r2SCAN ΔSCF on r2SCAN+rVV10 geometries gives a surface Ru atom (bonded to 2 H and 9 Ru, and to C of the adsorbate; 0.1 Å above the adsorbate-free surface's top heavy atom) beside reacted 3-hexyne (turned into C6H11 (with H from the slab, on H and Ru)) on Ru(0001), with a full layer of H in fcc hollows (coverage 0.99 per nm²) (remark: its lab check passed, but had no case like this; other products may be lower) a Ru 3d5/2 BE (vs. E_F, one-point calibration to experiment) of 279.84 eV, a Ru 3d5/2 CLS relative to the substrate component of -0.16 eV, a Ru 3d5/2 initial-state shift vs. the substrate line of -0.18 eV and a ΔBE_final(Ru 3d5/2) vs. substrate peak of 0.02 eV.